{"compound": "WC-type niobium(III) nitride", "method": "AM05", "D(E) averaged from about 0.4 eV below to about 0.4 eV above EF [states/eV per atom]": 0.134}
{"compound": "B2 AuZn", "space_group": "Pm-3m", "system": "In incorporated on the Au sublattice (In_Au), 25% In substitution", "method": "SCAN", "D(E) averaged from about 0.4 eV below to about 0.4 eV above EF [states/eV per atom]": 0.252}
{"compound": "C1 N1 Nb1 Ta1", "space_group": "P3m1", "system": "P incorporated on the C sublattice (P_C) (next to 6 Ta), 1 out of 8", "method": "PW91", "D(E) averaged from about 0.4 eV below to about 0.4 eV above EF [states/eV per atom]": 0.364}
{"compound": "copper monoxide (CuO)", "space_group": "P63mc", "system": "Ga incorporated on the Cu sublattice (Ga_Cu), 5.56% Ga substitution", "method": "LDA", "D(E) averaged from about 0.4 eV below to about 0.4 eV above EF [states/eV per atom]": 0.946}
{"compound": "Pt1 Se1 Te1", "system": "neutral antisite Se on the Pt sublattice (Se_Pt) (site 3 of 3) in a sheet, 36-site supercell", "method": "GGA-PBE", "D(E) averaged from about 0.4 eV below to about 0.4 eV above EF [states/eV per atom]": 0.254}
{"compound": "LuRu2Si2", "space_group": "I4/mmm", "method": "r2SCAN+rVV10", "D(E) averaged from about 0.4 eV below to about 0.4 eV above EF [states/eV per atom]": 0.430}
{"compound": "LiAc4HgGe2", "space_group": "R-3m", "system": "Ba substituting for Ac (8-fold site), 25% Ba", "method": "GGA-PBEsol", "D(E) averaged from about 0.4 eV below to about 0.4 eV above EF [states/eV per atom]": 0.770}
{"compound": "Mo3WTe8", "system": "sheet", "method": "revPBE", "D(E) averaged from about 0.4 eV below to about 0.4 eV above EF [states/eV per atom]": 0.269}
{"compound": "rutile CrO2", "space_group": "P42/mnm", "system": "neutral O vacancy, 24-atom cell", "method": "LAK", "D(E) averaged from about 0.4 eV below to about 0.4 eV above EF [states/eV per atom]": 0.282, "spin polarization P close to the Fermi level [%]": 100, "total spin moment ms of the cell [μ_B]": 18, "largest single-site spin moment (m_max) [μ_B]": 2.509}
{"compound": "As3 Nb5 P3 Ta1", "space_group": "Cm", "system": "Si incorporated on the As sublattice (Si_As) (next to 4 Nb and 2 Ta), 16.7% Si substitution", "method": "LAK", "D(E) averaged from about 0.4 eV below to about 0.4 eV above EF [states/eV per atom]": 0.251}
{"compound": "NaCl-type lanthanum monoantimonide", "system": "neutral Sb-site vacancy (V_Sb), 32-site supercell", "method": "r²SCAN", "D(E) averaged from about 0.4 eV below to about 0.4 eV above EF [states/eV per atom]": 0.293}
{"compound": "Ba4 O12 Sb1 Sc1 Ta2", "space_group": "P4/mmm", "method": "r²SCAN", "D(E) averaged from about 0.4 eV below to about 0.4 eV above EF [states/eV per atom]": 0.129}